AgAuIn (P3m1), zinc on the indium site (Zn_In) (site 4 of 4), 1 in every 16 substituted / LDA / DOS near EF (about ±0.4 eV) 0.294 states/eV per atom
KSrBr3 (R-3) / CAM-B3LYP / calculated largest gap near EF 8.498 eV / calculated HOMO-LUMO gap 8.498 eV